DFT results

bilayer of WSiGeN4 (N-Ge-N-W-N-Si-N from the bottom) on WSi2N4 with its upper layer shifted 5/12 of the cell's long diagonal from AbBcBbA AcCbCcA stacking, sites lettered from the bottom, anions in capitals, strained to a common lattice, AbBcBbA BaAcAaB is at 1/3
functional: r2SCAN+rVV10
remark: not checked against measurements
relative energy with respect to AbBcBbA BaAcAaB stacking: 14.62 meV per unit cell
van der Waals gap (distance between facing atomic planes): 2.916 Å
change in electrostatic potential from the bottom vacuum to the top vacuum: 592.2 mV